Calculated properties

the first intermediate in the aqueous oxidation of the Ge-Si bond of Ge(OSiH3)3-SiH3 (a cluster model of SiGe under its native oxide) by peracetic acid, 3 further explicit waters, etchant at 1 mol/L, multistep oxidation; at this point: with the bond whole by ωB97M-V/SMD//B3LYP-D4 -> Ge-Si WBO (bond to leaving group) 0.42, IAO partial charge of the central Ge 1.00 e, q_IAO(leaving Si) 0.82 e
aqueous Ge(GeH3)(SiH3)(OH)-SiH3, before any attack on the bond shown by the dash by ωB97M-V/SMD//B3LYP-D4 -> Ge-Si WBO (bond to leaving group) 0.96, IAO partial charge of the central Ge 0.37 e, q_IAO(leaving Si) 0.42 e, highest occupied molecular orbital (HOMO) energy -9.115 eV, lowest unoccupied molecular orbital (LUMO) energy (state may be diffuse) 0.834 eV
second intermediate in the aqueous cleavage of the Ge-Si bond of Ge(SiH3)(OH)2-SiH3 (a cluster model of SiGe) by F⁻, 4 further explicit waters, etchant at 1 mol/L, associative path; at this point: with the bond broken and a new group on the center by ωB97M-V/SMD//B3LYP-D4 -> Ge-Si WBO (bond to leaving group) 0.03, IAO partial charge of the central Ge 1.35 e, q_IAO(leaving Si) -0.28 e, Wiberg bond order of the new Ge–F bond 0.60
transition state 2 for aqueous-phase rupture of the Ge–Si bond by F⁻ in a Ge(OH)3-SiH3 cluster representing SiGe, 3 further explicit waters, etchant at 1 mol/L, associative path; at this point: Ge-Si breaks by ωB97M-V/SMD//B3LYP-D4 -> Ge-Si WBO (bond to leaving group) 0.13, IAO partial charge of the central Ge 1.77 e, q_IAO(leaving Si) -0.25 e
transition state 2 for aqueous-phase rupture of the Ge–Si bond by F⁻ in a GeF3-SiH3 cluster representing SiGe, 3 further explicit waters, etchant at 1 mol/L, associative path; at this point: Ge-O forms by ωB97M-V/SMD//B3LYP-D4 -> Ge-Si WBO (bond to leaving group) 0.90, IAO partial charge of the central Ge 1.46 e, q_IAO(leaving Si) 0.42 e, Wiberg bond index (WBI) for the incipient Ge–O bond 0.14
second intermediate in the aqueous oxidation of the Ge-Si bond of Ge(SiH3)F2-SiH3 (a cluster model of SiGe) by peracetic acid, 3 further explicit waters, etchant at 1 mol/L, multistep oxidation; at this point: with the bond broken and nothing in its place by ωB97M-V/SMD//B3LYP-D4 -> Ge-Si WBO (bond to leaving group) 0.25, IAO partial charge of the central Ge 0.59 e, q_IAO(leaving Si) 0.89 e
second transition state in the aqueous oxidation of the Ge-Si bond of Ge(SiH3)(OH)2-SiH3 (a cluster model of SiGe) by H2O2 with HCl, 3 further explicit waters, etchant at 1 mol/L, its parts already together, multistep oxidation; at this point: Ge-O forms, O-O breaks and 2 H transfers by ωB97M-V/SMD//B3LYP-D4 -> Ge-Si WBO (bond to leaving group) 0.13, IAO partial charge of the central Ge 0.59 e, q_IAO(leaving Si) 0.95 e, Wiberg bond index (WBI) for the incipient Ge–O bond 0.26
the intermediate in the aqueous cleavage of the Ge-Si bond of Ge(SiH3)2F-SiH3 (a cluster model of SiGe) by water, 3 further explicit waters, in pure water, associative path; at this point: adduct by ωB97M-V/SMD//B3LYP-D4 (remark: a structure keeps a stray imaginary mode) -> Ge-Si WBO (bond to leaving group) 0.97, IAO partial charge of the central Ge 0.34 e, q_IAO(leaving Si) 0.45 e, Wiberg bond order of the new Ge–O bond 0.17
TS2 for Ge–Si bond cleavage in Ge(OH)3-SiH3 (SiGe cluster model) by aqueous HF2⁻, 3 further explicit waters, etchant at 1 mol/L, associative path; at this point: Ge-Si breaks by ωB97M-V/SMD//B3LYP-D4 -> Ge-Si WBO (bond to leaving group) 0.07, IAO partial charge of the central Ge 1.81 e, q_IAO(leaving Si) -0.27 e
the first intermediate in the aqueous cleavage of the Ge-Si bond of GeH(OH)2-SiH3 (a cluster model of SiGe) by HF, 3 further explicit waters, etchant at 1 mol/L, associative path; at this point: adduct by ωB97M-V/SMD//B3LYP-D4 -> Ge-Si WBO (bond to leaving group) 0.94, IAO partial charge of the central Ge 1.00 e, q_IAO(leaving Si) 0.43 e, Wiberg bond order of the new Ge–F bond 0.30